First-principles data

compound  space group  theory  remark  Cs<sub>2</sub>LiVO<sub>4</sub>–Cs<sub>2</sub>AgVO<sub>4</sub> mixing energy (Cmc21 endmembers as reference) [meV atom⁻¹]
Cs4LiAgV2O8  Cm  PBE  doubtful: it includes the strain energy of another functional's geometry  4.714